DFT results

Compound	System	Theory	Remark	Transition level above valence band of 3C-SiC (+1/0) [eV]	Transition level below conduction band of 3C-SiC (+1/0) [eV]	+1/0 trap level above the valence band edge of amorphous SiO$_2$ [eV]	CTL (+1/0) depth below the a-SiO$_2$ CBM [eV]
Si dangling bond with one O and two C back-bonds close to the interface between a SiO$_2$ overlayer and 3C-SiC(001)	0.8 Å into the 3C-SiC from interface 2	HSE06	one site in one model; this method failed its lab check	1.85	0.37	3.95	3.52